Q: What does r²SCAN-D4//ωB97X-D3(BJ) give for the gas-phase dissociation SeH(NHMe) → Se(NHMe) + H (remark: not checked against measurements)?
A: The bond dissociation energy at 0 K is 2.66 eV.

Q: What does ωB97M-V//ωB97X-D3(BJ) give for the gas-phase dissociation CH3CF=CH2 → CH3CFCH + H (parent molecule: 2-fluoropropene) (remark: not checked against measurements)?
A: The bond dissociation energy at 0 K is 4.92 eV.

Q: What does B2GP-PLYP-D3(BJ)//ωB97X-D3(BJ) give for the gas-phase dissociation SiH3(iPr-amd) → SiH2(iPr-amd) + H (iPr-amd: N,N'-diisopropylacetamidinato) (remark: not checked against measurements)?
A: The bond dissociation energy at 0 K is 3.67 eV.

Q: What does CCSD(T)//ωB97X-D3(BJ) give for cleavage of the Ge(SH)2–SH bond in gas-phase Ge(SH)3 (remark: not checked against measurements)?
A: The bond dissociation energy at 0 K is 1.29 eV.

Task: estimate the B2GP-PLYP-D3(BJ)//ωB97X-D3(BJ) result for the dissociation of gaseous HfI into Hf and I atoms (remark: not checked against measurements; includes a large, rough spin-orbit shift; spin-contaminated; an atom's spin-orbit lowering may be too small).
Answer: bond dissociation energy at 0 K 3.56 eV

Task: estimate the CCSD(T)//ωB97X-D3(BJ) result for the gas-phase dissociation B(vinyl)Cl2 → BCl2 + C2H3 (remark: not checked against measurements).
Answer: bond dissociation energy at 0 K 4.97 eV

Task: estimate the B2GP-PLYP-D3(BJ)//ωB97X-D3(BJ) result for the gas-phase dissociation InMe2(O2CH) → InMe(O2CH) + CH3 (remark: not checked against measurements).
Answer: bond dissociation energy at 0 K 2.72 eV

Q: What does PBE0-D3(BJ)//ωB97X-D3(BJ) give for the removal of one bromine atom from an isolated VBr2 molecule to leave VBr (remark: not checked against measurements)?
A: The bond dissociation energy at 0 K is 4.05 eV.

Q: What does PBE0-D3(BJ)//ωB97X-D3(BJ) give for the removal of one iodine atom from an isolated CCl2I2 molecule to leave CCl2I (remark: not checked against measurements)?
A: The bond dissociation energy at 0 K is 1.51 eV.

Task: estimate the PBE0-D3(BJ)//ωB97X-D3(BJ) result for the removal of one hydrogen atom from an isolated SiHCl molecule to leave SiCl (remark: not checked against measurements).
Answer: bond dissociation energy at 0 K 2.94 eV

Task: estimate the ωB97M-V//ωB97X-D3(BJ) result for the gas-phase dissociation MoCpCl(CO)3 → MoCl(CO)3 + Cp (remark: not checked against measurements).
Answer: bond dissociation energy at 0 K 3.45 eV

Task: estimate the r²SCAN-D4//ωB97X-D3(BJ) result for the gas-phase dissociation HfMe(NMe2)2 → HfMe(NMe2) + NMe2 (remark: not checked against measurements; the spin-orbit correction may lower a closed shell slightly too much).
Answer: bond dissociation energy at 0 K 3.93 eV

Task: estimate the r²SCAN-D4//ωB97X-D3(BJ) result for the Mo + N2 dissociation channel of the isolated Mo(N2) molecule (remark: not checked against measurements).
Answer: bond dissociation energy at 0 K 0.02 eV

Task: estimate the r²SCAN-D4//ωB97X-D3(BJ) result for the gas-phase dissociation SiMe(OMe) → Si(OMe) + CH3 (remark: not checked against measurements).
Answer: bond dissociation energy at 0 K 2.92 eV

Q: What does ωB97M-V//ωB97X-D3(BJ) give for the gas-phase dissociation SnEtCl3 → SnCl3 + C2H5 (remark: not checked against measurements)?
A: The bond dissociation energy at 0 K is 2.77 eV.

Q: What does CCSD(T)//ωB97X-D3(BJ) give for the gas-phase dissociation GeMeF3 → GeF3 + CH3 (remark: not checked against measurements)?
A: The bond dissociation energy at 0 K is 3.77 eV.

Task: estimate the PBE0-D3(BJ)//ωB97X-D3(BJ) result for the gas-phase dissociation HfF3(NMe2) → HfF3 + NMe2 (remark: not checked against measurements).
Answer: bond dissociation energy at 0 K 3.97 eV

Task: estimate the r²SCAN-D4//ωB97X-D3(BJ) result for the gas-phase dissociation TaCl4(OCH2CF3) → TaCl4 + OCH2CF3 (remark: not checked against measurements).
Answer: bond dissociation energy at 0 K 3.99 eV

Q: What does ωB97M-V//ωB97X-D3(BJ) give for the gas-phase dissociation Mo(iPr)Cl5 → Mo(iPr)Cl4 + Cl (remark: not checked against measurements)?
A: The bond dissociation energy at 0 K is 1.36 eV.

Q: What does r²SCAN-D4//ωB97X-D3(BJ) give for the Y + NH2 dissociation channel of the isolated Y(NH2) molecule (remark: not checked against measurements; an atom's spin-orbit lowering may be too small)?
A: The bond dissociation energy at 0 K is 3.92 eV.

Q: What does r²SCAN-D4//ωB97X-D3(BJ) give for the removal of one fluorine atom from an isolated IrH2F molecule to leave IrH2 (remark: not checked against measurements)?
A: The bond dissociation energy at 0 K is 4.17 eV.

Q: What does ωB97M-V//ωB97X-D3(BJ) give for the removal of one hydrogen atom from an isolated RuH(CO)3 molecule to leave Ru(CO)3 (remark: not checked against measurements)?
A: The bond dissociation energy at 0 K is 2.78 eV.

Q: What does B2GP-PLYP-D3(BJ)//ωB97X-D3(BJ) give for the gas-phase dissociation AlH(nPr) → AlH + nPr (remark: not checked against measurements)?
A: The bond dissociation energy at 0 K is 1.75 eV.

Task: estimate the B2GP-PLYP-D3(BJ)//ωB97X-D3(BJ) result for the gas-phase dissociation Hf(OEt)3 → Hf(OEt)2 + OEt (remark: not checked against measurements; a structure keeps a stray imaginary mode).
Answer: bond dissociation energy at 0 K 4.90 eV

Task: estimate the PBE0-D3(BJ)//ωB97X-D3(BJ) result for the gas-phase dissociation IrCp(CO)(PH3) → IrCp(CO) + PH3 (remark: not checked against measurements; a ground state's spin is unsure).
Answer: bond dissociation energy at 0 K 2.55 eV

Q: What does ωB97M-V//ωB97X-D3(BJ) give for the removal of one iodine atom from an isolated MnI(CO)4 molecule to leave Mn(CO)4 (remark: not checked against measurements; a ground state's spin is unsure)?
A: The bond dissociation energy at 0 K is 2.87 eV.

Q: What does CCSD(T)//ωB97X-D3(BJ) give for the removal of one oxygen atom from an isolated TeO(OH) molecule to leave Te(OH) (remark: not checked against measurements)?
A: The bond dissociation energy at 0 K is 3.85 eV.

Task: estimate the ωB97M-V//ωB97X-D3(BJ) result for cleavage of the Si(SiCl3)Cl2–SiCl3 bond in gas-phase Si3Cl8 (parent molecule: octachlorotrisilane) (remark: not checked against measurements).
Answer: bond dissociation energy at 0 K 3.25 eV

Task: estimate the PBE0-D3(BJ)//ωB97X-D3(BJ) result for cleavage of the BCl2–AsH3 bond in gas-phase BCl2(AsH3) (remark: not checked against measurements).
Answer: bond dissociation energy at 0 K 0.56 eV

Task: estimate the ωB97M-V//ωB97X-D3(BJ) result for the gas-phase dissociation Rh(Me-amd)(C2H4)2 → Rh(Me-amd)(C2H4) + C2H4 (Me-amd: N,N'-dimethylacetamidinato) (remark: not checked against measurements).
Answer: bond dissociation energy at 0 K 1.48 eV

Task: estimate the r²SCAN-D4//ωB97X-D3(BJ) result for the gas-phase dissociation AlMe3(C2H4) → AlMe3 + C2H4 (remark: not checked against measurements).
Answer: bond dissociation energy at 0 K 0.33 eV

Task: estimate the r²SCAN-D4//ωB97X-D3(BJ) result for the gas-phase dissociation AlMe2(AsH3) → AlMe(AsH3) + CH3 (remark: not checked against measurements).
Answer: bond dissociation energy at 0 K 2.26 eV